DD-PBE0 on HSE06 geometries predicts that the Mg_Al-F_O complex in alpha-Al2O3 [No. 167] (charge -1, spin 1/2, about C1 symmetry, nucleus: O with 4 Al at 1.82 to 2.04 Å, 2.04 Å from the atom with the most spin) (remark: this charge is never the stable one) has a ¹⁷O Fermi contact term of -166 MHz, an electron–nuclear dipolar coupling constant T for ¹⁷O (A∥ = A_iso + 2T) of -10.2 MHz, a CQ(¹⁷O) of 2.22 MHz and an atomic spin population (Voronoi partitioning) of 0.100 electrons.